formula	space group	method	ΔH$_f$ [eV/atom]
CuTh$_2$Te$_6$	No. 11	r2SCAN+rVV10	-1.02